Calculated properties

HfTiVN$_3$ in P3m1
functional: PET-MAD-S 1.6 (machine-learned potential)
bulk modulus: 243 GPa

Ag$_2$SbPS$_6$ in Cm
functional: PET-MAD-S 1.6 (machine-learned potential)
bulk modulus: 16 GPa

Mn$_2$BiSbSe$_4$I$_2$ in Cm
functional: MACE-MPA-0 (machine-learned potential)
bulk modulus: 29 GPa

Lu$_3$Pt$_3$In$_2$Sn in Amm2
functional: PET-OMAD-S (machine-learned potential)
bulk modulus: 111 GPa

Sr$_2$HfSnO$_6$ in C2/m
functional: DFT (LDA)
bulk modulus: 175 GPa

Sn$_3$Si$_2$GeC$_6$ in Cm
functional: DFT-PBE
bulk modulus: 152 GPa

CaHfCu$_7$Hg$_3$ in Pm
functional: PET-OMat-S (machine-learned potential)
bulk modulus: 85 GPa

FeNi$_2$ in I4/mmm
functional: DFT-PBE
bulk modulus: 190 GPa

HfZrMoW3 in R3m
functional: SevenNet-0 (machine-learned potential)
bulk modulus: 212 GPa

Pd$_3$PtGe$_2$Si$_2$ in Cm
functional: MACE-MPA-0 (machine-learned potential)
bulk modulus: 135 GPa

Sr$_2$SnBiP$_2$ in P4mm
functional: MACE-MPA-0 (machine-learned potential)
bulk modulus: 36 GPa

SnSi$_5$C$_6$ in P3m1
functional: DFT-PBE
bulk modulus: 191 GPa